Calculated properties

formula	system	functional	remark	work function of the uncoated surface [eV]
adsorbate-free Cu(111) surface	ordered monolayer of the thiol C11H24S (R-SH → RS* + ½ H2, R = undecyl), surface density 4.55 molecules per nm², 1 in each cell	rev-vdW-DF2	not checked against measurements	5.08